{"compound": "orthorhombic Ta3WN4", "space_group": "Imm2", "system": "biaxially strained by -2% in the (010) plane", "method": "DFT-PBEsol", "calculated band gap E_g [eV]": 0.00}